Calculated properties

Crystal & Symmetry & Theory & Interband ε2 (0.5 eV) & Interband ε2 (0.75 eV) & Interband ε2 (1 eV) & Interband ε2 (1.25 eV) & Interband ε2 (1.5 eV) & Interband ε2 (2 eV) \\
\hline
yttrium platinum phosphide (Y$_{2}$Pt$_{6}$P) & R$\bar{3}$m, No. 166 & r2SCAN meta-GGA & 56 & 47 & 41 & 31 & 27 & 23 \\